Computed values

InPbTe in #12 was studied in optPBE-vdW, where its D(E) averaged from about 0.4 eV below to about 0.4 eV above E$_F$ equals 0.298 states/eV per atom. Pd$_3$In in #166 was studied in revTPSS, where its D(E) averaged from about 0.4 eV below to about 0.4 eV above E$_F$ equals 0.788 states/eV per atom. Within DFT (PBEsol), Y$_3$AgAu$_2$Cu$_3$In$_3$ in #44 is found to have a D(E) averaged from about 0.4 eV below to about 0.4 eV above E$_F$ of 0.378 states/eV per atom, a shear modulus (VRH average) of 29.16 GPa, an aggregate Young's modulus Y (VRH) of 79.63 GPa, a maximum zone-centre vibrational frequency of the computational cell of 178.3 cm-1, an YAgCuIn–YAuCuIn mixing energy (F$\bar{4}$3m endmembers as reference) of -0.464 meV atom⁻¹ and a Poisson's ratio (Hill) of 0.365. Within DFT (PBEsol), Ca$_4$Cu$_4$SbAs$_3$ in #107 (at 20 GPa) is found to have a D(E) averaged from about 0.4 eV below to about 0.4 eV above E$_F$ of 0.151 states/eV per atom. Within DFT (PBEsol), Rh4Ni2AlIn5 in I4/mmm (on the lattice of Co4Ni2AlIn5) is found to have a D(E) averaged from about 0.4 eV below to about 0.4 eV above E$_F$ of 0.384 states/eV per atom. TiRhCo$_2$ in #123 was studied in hybrid DFT (HSE06), where its D(E) averaged from about 0.4 eV below to about 0.4 eV above E$_F$ equals 0.539 states/eV per atom. ZnIr$_2$Sn$_2$ in #12 was studied in hybrid DFT (HSE06), where its D(E) averaged from about 0.4 eV below to about 0.4 eV above E$_F$ equals 0.311 states/eV per atom. NaFeS$_2$ in #12 was studied in DFT (PBEsol) (remark: not the ground state; doubtful), where its D(E) averaged from about 0.4 eV below to about 0.4 eV above E$_F$ equals 0.602 states/eV per atom, its shear modulus (VRH average) equals 15.61 GPa, its aggregate Young's modulus Y (VRH) equals 40.78 GPa, its maximum zone-centre vibrational frequency of the computational cell equals 470.6 cm-1, its Poisson's ratio (Hill) equals 0.306 and its longitudinal sound velocity v$_l$ (polycrystalline) equals 4.153 km/s. Sc$_6$As$_2$PSb$_3$ in #12 was studied in hybrid DFT (HSE06), where its D(E) averaged from about 0.4 eV below to about 0.4 eV above E$_F$ equals 0.135 states/eV per atom. Within DFT-LDA, Zr$_4$Mo$_4$Al$_3$Ga in #38 (-2.4% (001) biaxial strain) is found to have a D(E) averaged from about 0.4 eV below to about 0.4 eV above E$_F$ of 0.555 states/eV per atom. intermetallic Zr8CuRuRh2 in I4/mmm, no. 139 was studied in vdW-DF3-opt2, where its D(E) averaged from about 0.4 eV below to about 0.4 eV above E$_F$ equals 0.790 states/eV per atom and its Zr$_4$RuRh–Zr$_4$CuRh mixing energy (P4/mmm endmembers as reference) equals 1.079 meV atom⁻¹. Within HSEsol, HfZrTa$_2$N$_2$ in #74 is found to have a D(E) averaged from about 0.4 eV below to about 0.4 eV above E$_F$ of 0.333 states/eV per atom and a ZrTaN–HfTaN mixing energy (P4/nmm endmembers as reference) of 0.445 meV atom⁻¹. Within DFT (PBEsol), BaNbP$_2$O$_8$ in #12 (+2.25% uniaxial deformation along [100], cell otherwise fixed) (remark: doubtful: a missing or small moment may come from starting with too little spin, or none) is found to have a D(E) averaged from about 0.4 eV below to about 0.4 eV above E$_F$ of 0.519 states/eV per atom. Within LAK, AuS$_2$ in #205 is found to have a D(E) averaged from about 0.4 eV below to about 0.4 eV above E$_F$ of 0.414 states/eV per atom. Within revTPSS, La$_2$W$_4$SiGe$_3$C$_2$ in #107 (uniaxial strain ε = +1.6% along [110]) is found to have a D(E) averaged from about 0.4 eV below to about 0.4 eV above E$_F$ of 0.449 states/eV per atom. Within vdW-DF-cx, LaTi2Ir2 in Fmmm is found to have a D(E) averaged from about 0.4 eV below to about 0.4 eV above E$_F$ of 0.905 states/eV per atom.